First-principles data

We ran HSE06 + one-dimensional multiphonon theory on interstitial N in β-silicon nitride (net spin 1 μB at charge +2 and 0 μB at charge +1) (remark: such values missed their lab check badly, and real capture can be far faster) and found that its hole capture cross section by direct multiphonon emission at 300 K for the defect in charge state +1 is 2.5e-24 cm², its hole capture cross section by direct multiphonon emission at 450 K for the defect in charge state +1 is 2.5e-22 cm² and its hole capture coefficient C_p at 300 K by direct multiphonon capture, initial charge state +1 is 2.9e-17 cm³/s.